First-principles data

HISS+SOC run on CsCuC2 (space group P4/mmm) finished: B0 = 28 GPa
DFT-PBEsol run on Au2Na3Br (space group P4/mmm) finished: elastic stiffness constant C33 = 52.30 GPa, elastic stiffness constant C44 = 11.56 GPa, VRH Poisson's ratio = 0.319, isotropic aggregate VP = 2.538 km/s, speed of sound (shear waves, polycrystal) = 1.307 km/s, Debye temperature from elastic wave velocities = 155.8 K
DFT-PBEsol run on V3Zr3N4 (space group R32) finished: V/N = 11.7 Å3/atom
DFT-PBEsol run on BeBaAsH (space group P3m1) (remark: without LO-TO splitting) finished: highest-frequency Γ mode without LO–TO splitting = 1480 cm-1
DFT-PBEsol run on SnGeSiO6 (space group P312) finished: lowest optical-branch frequency at the BZ center (negative for an imaginary mode) = 200.2 cm-1, mean high-frequency relative permittivity = 4.265, isotropically averaged refractive index n(λ → ∞) = 2.065, birefringence (ne − no) = -0.030
PET-OMAD-S (machine-learned potential) run on Au6NbTa3 (space group Amm2) finished: E_f = -0.13 eV/atom
DFT-PBEsol run on HfPt2Cu (space group P4/mmm) finished: E_f = -0.73 eV/atom
DFT-HSE06 run on ZrSc2Se4 (space group Cmmm) finished: density of states within about 0.2 eV of the Fermi energy = 0.393 states/eV per atom
DFT-HSE06 run on ZnTeO4 (space group P2/c), (010) in-plane biaxial strain of +3.6%, no out-of-plane cell relaxation finished: calculated Eg (direct) = 2.611 eV, strain energy Es = 30.18 meV/atom, half-trace of the in-plane stress tensor (compression negative) = 10.91 GPa
PET-OMAD-S (machine-learned potential) run on SnSi3S8 (space group P-4) finished: speed of sound (shear waves, polycrystal) = 2.211 km/s, Debye temperature from elastic wave velocities = 255.7 K
DFT-PBEsol run on In7As2Sb5 (space group R3m), under uniaxial strain of +1.5% in the [11-20] direction, other dimensions fixed (remark: without LO-TO splitting) finished: highest-frequency Γ mode without LO–TO splitting = 200 cm-1
MACE-MPA-0 (machine-learned potential) run on PtBaCs2O4 (space group I-4m2) (remark: without LO-TO splitting) finished: highest-frequency Γ mode without LO–TO splitting = 614 cm-1